Simulation summary

[rev-vdW-DF2] Mg-Cd-Au-Zn compound Mg₂CdAu₃Zn₂ in Immm: DOS within ~0.2 eV of EF = 0.273 states/eV per atom
[HSEsol] Ba-Mg-Al compound Ba₂Mg₃Al in R-3m (remark: without LO-TO splitting): highest Γ-point phonon frequency = 228 cm^-1
[AM05] AcOH in R-3m: mean atomic volume = 17.3 Å³/atom
[GGA-PBEsol] Sr₃Na₃AsSb₂ in P-62m, pressurized to 6 GPa (remark: without LO-TO splitting): highest Γ-point phonon frequency = 243 cm^-1
[HSE] HgAu₂SiS₂Se₂ in C2: calculated minimum vertical band gap = 2.869 eV
[GGA-PBEsol] Ta-Ni-Ga compound TaNi₆Ga in P-6m2: bulk modulus B = 226 GPa
[GGA-PBEsol] beryllium zinc selenide (BeZn₃Se₄) in I-42m: mean atomic volume = 20.8 Å³/atom
[r²SCAN] molybdenum ruthenium rhodium silicide (Mo₂Ru₃RhSi₂) in I4mm (remark: doubtful: the cell and its end members may not have kept one structure): E_mix (ref. MoRu₂Si and MoRh₂Si, both P4/mmm) = -18.74 meV atom⁻¹